Simulation summary

When gaseous VH2 (name: vanadium dihydride) is calculated with ωB97M-V//ωB97X-D3(BJ) (remark: not checked against measurements; spin-contaminated), the vertical ionization energy is 8.27 eV. We ran r2SCAN on an O atom (bonded to 2 Ga and 1 Zn; 3.56 Å from the defect) at interstitial H (charge -1; as H on metal; nearest metals Zn at 1.7 Å, In at 1.9 Å, Zn at 2.6 Å, Ga at 2.8 Å and Ga at 3.0 Å) in amorphous InGaZnO₄ cooled from the melt at 270 K/ps (remark: such values missed their lab check; a learned potential made the glass; usually not the lowest form at this charge) and found that its ¹⁷O quadrupole coupling C_Q (eQV_zz/h) is 5.89 MHz and its EFG asymmetry parameter η is 0.68. When the SnS monolayer (SnS structure type) (at +4% strain along the armchair axis with the other axis held, in a form with the cell's two metals shifted opposite ways, on the polar form's lattice) is calculated with r2SCAN+rVV10 (remark: not checked against measurements), the relative energy E_rel with the polar configuration as reference is 103.07 meV per 4-atom cell. When an O atom (bonded to 3 In and 1 Ga; 2.81 Å from the defect) at an O vacancy holding one H (charge -1; as H on metal; the missing O was bonded to 3 In and 1 Ga; nearest metals In at 2.0 Å, Ga at 2.1 Å, In at 2.5 Å, In at 3.3 Å and In at 3.6 Å) in amorphous In-Ga oxide (In:Ga = 3:1) is calculated with LAK on r2SCAN geometries (remark: such values missed their lab check; a learned potential made the glass; it may ionize in a larger cell; metals trap two of the electrons, and in HSE06 such forms are almost never as stable as charge +1; includes a lasting rearrangement of the glass), the ¹⁷O quadrupole coupling C_Q (eQV_zz/h) is 2.49 MHz. When Sc-substituted AlN in the layered hexagonal phase, kept flat, with Sc at 41.7% cation-site occupancy (in-plane cell vectors of the wurtzite phase's (0001) plane scaled by -2% biaxial strain, one special quasi-random Al₂₈Sc₂₀N₄₈ cell) is calculated with LDA (remark: not checked against measurements), the relative energy (wurtzite film = 0) is 231.0 meV per formula unit. We ran detailed balance with unit sticking on rev-vdW-DF2 on SiH₃Br adsorbed on Si-terminated TiSi₂(111) (Strukturbericht C54) (remark: this method missed its lab check on binding energies; a pose with a barely broken bond is lower; some starts fell apart, so it may be short-lived) and found that its log10 of the rate constant for desorption in s⁻¹ at 200 °C is 12.3, its log10 of the rate constant for desorption in s⁻¹ at 300 °C is 12.7 and its log10 of the rate constant for desorption in s⁻¹ at 400 °C is 13.0. When the reaction 1/2 Cl2(g) → Cl(surface) on bare W(110) following chlorine adsorption, 7.1 × 10¹⁴ cm⁻² Cl added (0.85 nm² surface cell) is calculated with rev-vdW-DF2//r2SCAN+rVV10 (remark: r2SCAN+rVV10 missed its lab check), the integral reaction energy at this coverage, averaged from zero coverage is -2.69 eV and the incremental reaction energy, averaged from 4.7 per nm² up to this coverage is -2.43 eV. When an O atom (bonded to 3 In and 1 Zn; 3.38 Å from the defect) (the higher in coupling of 2 such) at interstitial H (charge +1; as a hydroxyl; nearest metals In at 2.3 Å, In at 2.6 Å, Zn at 2.6 Å, In at 2.6 Å and In at 2.8 Å) in non-crystalline In–Ga–Zn oxide with [In]:[Ga]:[Zn] = 4:1:1 is calculated with HSE06 on r2SCAN geometries (remark: such values missed their lab check; a learned potential made the glass), the ¹⁷O quadrupole coupling C_Q (eQV_zz/h) is -1.64 MHz. When a Si atom (bonded to 3 H, and to 3 Ru of the surface) of intact adsorbed SiH3 on Ru(0001), with a quarter layer of O in hcp hollows (2×2) (coverage 0.99 per nm²) is calculated with r2SCAN+rVV10 (remark: at best metastable, as a reacted form is lower), the smallest bond length d(Si–H) is 1.49 Å, the longest Si–H bond length is 1.71 Å, the shortest adsorbate–surface Si–Ru distance is 2.45 Å, the maximum Si–Ru bond distance to the substrate is 2.72 Å and the height h above the top non-H atom of the adsorbate-free slab is 0.9 Å. When N occupying the oxygen site in amorphous 1:1:2 In-Ga-Zn oxide (local environment of the original O: three Zn–O bonds (1.93, 2.01, 2.11 Å), one In–O bond (2.08 Å)) is calculated with HSE06 (relaxed in HSE06) (remark: a learned potential made the glass; not checked against measurements, and a related check on crystals missed; one site in one model), the (0/+) level's depth below the conduction band minimum is 0.77 eV, the (-/0) level's depth below the conduction band minimum is 0.64 eV, the (-/+) level relative to the valence band maximum is 1.85 eV, the (0/+) level relative to the valence band maximum is 1.78 eV and the (-/0) level relative to the valence band maximum is 1.92 eV. When a Ga atom (neighbours O at 1.81, 1.85, 1.90 and 1.90 Å; nearest metal In at 2.95 Å; 3.76 Å from the defect) at an O vacancy (charge +2; the missing O was bonded to 2 In and 2 Ga; nearest metals In at 2.2 Å, Ga at 2.2 Å, Ga at 2.3 Å, In at 2.4 Å and In at 3.0 Å) in non-crystalline In–Ga–Zn oxide with [In]:[Ga]:[Zn] = 3:2:1 is calculated with LAK ΔSCF on r2SCAN geometries (remark: not checked against measurements; a learned potential made the glass; includes a lasting rearrangement of the glass; without the cell's charged background, about 0.2 eV higher per unit of positive charge), the Ga 2p XPS binding energy shift vs. the mean over Ga atoms in the defect-free film is 0.80 eV. When the gas-phase dissociative ionization e⁻ + tBuBr → CH3CBr(CH2)CH3 + H⁺ + 2 e⁻ (parent molecule: tert-butyl bromide) is calculated with B2GP-PLYP-D3(BJ)//ωB97X-D3(BJ) (remark: this method's mean absolute error is over its lab check's limit), the thermochemical onset at 0 K is 17.71 eV.